Simulation summary

LaZr4Se8 (space group R-3m) was studied in r2SCAN+rVV10, where its electric field gradient Vzz at La equals -4.05 ×10²¹ V/m², its electric field gradient asymmetry η at the lanthanum nucleus equals 0.00, its magnitude of the La quadrupole coupling constant equals 20.2 MHz and its La NQR frequency ν_NQR (highest line) equals 4.33 MHz.

Within r²SCAN, Ca2IrZn3 (space group R-3m) is found to have an electric field gradient Vzz at Ca of 2.15 ×10²¹ V/m², an electric field gradient asymmetry η at the calcium nucleus of 0.00, a magnitude of the Ca quadrupole coupling constant of 2.12 MHz, a Ca NQR frequency ν_NQR (highest line) of 0.455 MHz, an electric field gradient Vzz at Zn of -7.73 ×10²¹ V/m² and an electric field gradient asymmetry η at the zinc nucleus of 0.06.

C18H17FO4 (space group P-1) was studied in r2SCAN+rVV10, where its electric field gradient Vzz at F equals 27.0 ×10²¹ V/m² and its electric field gradient asymmetry η at the fluorine nucleus equals 0.20.

CaAg2Au4Al (space group R-3m) was studied in r²SCAN, where its electric field gradient Vzz at Al equals -1.85 ×10²¹ V/m², its electric field gradient asymmetry η at the aluminum nucleus equals 0.00, its magnitude of the Al quadrupole coupling constant equals 6.55 MHz and its Al NQR frequency ν_NQR (highest line) equals 1.96 MHz.

Rh2MnSb (space group I4/mmm) was studied in r²SCAN, where its electric field gradient Vzz at Rh equals 1.79 ×10²¹ V/m², its electric field gradient asymmetry η at the rhodium nucleus equals 0.00, its electric field gradient Vzz at Mn equals -2.21 ×10²¹ V/m², its electric field gradient asymmetry η at the manganese nucleus equals 0.00, its magnitude of the Mn quadrupole coupling constant equals 17.6 MHz and its Mn NQR frequency ν_NQR (highest line) equals 5.29 MHz.

Within r²SCAN, NaCu3MnS4 (space group P-43m) is found to have an electric field gradient Vzz at Na of 0.00 ×10²¹ V/m², an electric field gradient Vzz at Cu of -1.27 ×10²¹ V/m², an electric field gradient asymmetry η at the copper nucleus of 0.00, a magnitude of the Cu quadrupole coupling constant of 6.75 MHz, a Cu NQR frequency ν_NQR (highest line) of 3.37 MHz and an electric field gradient Vzz at Mn of 0.00 ×10²¹ V/m².

Within r2SCAN+rVV10, Ga3AsSe3 (space group Cm) is found to have an electric field gradient Vzz at As of 3.61 ×10²¹ V/m², an electric field gradient asymmetry η at the arsenic nucleus of 0.88, a magnitude of the As quadrupole coupling constant of 27.2 MHz and an As NQR frequency ν_NQR (highest line) of 15.2 MHz.

FeAt3O9 (space group P63) was studied in r²SCAN, where its electric field gradient Vzz at Fe equals 0.006 ×10²¹ V/m², its electric field gradient asymmetry η at the iron nucleus equals 0.00, its electric field gradient Vzz at At equals -62.2 ×10²¹ V/m² and its electric field gradient asymmetry η at the astatine nucleus equals 0.48.

Within r²SCAN, BaPt (space group P63/mmc) is found to have an electric field gradient Vzz at Ba of 11.1 ×10²¹ V/m², an electric field gradient asymmetry η at the barium nucleus of 0.00, a magnitude of the Ba quadrupole coupling constant of 63.6 MHz and a Ba NQR frequency ν_NQR (highest line) of 31.8 MHz.

Within r²SCAN, LaPtAl3 (space group Pnma) is found to have an electric field gradient Vzz at La of 9.16 ×10²¹ V/m², an electric field gradient asymmetry η at the lanthanum nucleus of 0.75, a magnitude of the La quadrupole coupling constant of 45.6 MHz and a La NQR frequency ν_NQR (highest line) of 9.18 MHz.

Within r²SCAN, Ca3Y3ScS8 (space group R-3m) is found to have an electric field gradient Vzz at Sc of -0.24 ×10²¹ V/m², an electric field gradient asymmetry η at the scandium nucleus of 0.00, a magnitude of the Sc quadrupole coupling constant of 1.29 MHz and a Sc NQR frequency ν_NQR (highest line) of 0.276 MHz.

AgSe2O5 (space group Pbcn) was studied in r²SCAN, where its electric field gradient Vzz at Ag equals 13.7 ×10²¹ V/m², its electric field gradient asymmetry η at the silver nucleus equals 0.07, its electric field gradient Vzz at Se equals -36.8 ×10²¹ V/m² and its electric field gradient asymmetry η at the selenium nucleus equals 0.46.

Sc3Ag9Zn2 (space group Immm) was studied in r²SCAN, where its electric field gradient Vzz at Zn equals 1.43 ×10²¹ V/m², its electric field gradient asymmetry η at the zinc nucleus equals 0.31, its magnitude of the Zn quadrupole coupling constant equals 4.23 MHz and its Zn NQR frequency ν_NQR (highest line) equals 1.25 MHz.

TaAgAl (space group P21/m) was studied in r²SCAN, where its electric field gradient Vzz at Al equals 1.90 ×10²¹ V/m², its electric field gradient asymmetry η at the aluminum nucleus equals 0.72, its magnitude of the Al quadrupole coupling constant equals 6.73 MHz and its Al NQR frequency ν_NQR (highest line) equals 1.86 MHz.

Within r²SCAN, HfNi2ZnSb2 (space group I-42d) is found to have an electric field gradient Vzz at Sb of -13.4 ×10²¹ V/m², an electric field gradient asymmetry η at the antimony nucleus of 0.83, a magnitude of the Sb quadrupole coupling constant of 176 MHz and a Sb NQR frequency ν_NQR (highest line) of 47.8 MHz.

Within r²SCAN, Ba2NiZn3Ge4 (space group P-4m2) is found to have an electric field gradient Vzz at Ba of -2.27 ×10²¹ V/m², an electric field gradient asymmetry η at the barium nucleus of 0.19, a magnitude of the Ba quadrupole coupling constant of 13.0 MHz, a Ba NQR frequency ν_NQR (highest line) of 6.53 MHz and an electric field gradient Vzz at Ni of -0.03 ×10²¹ V/m².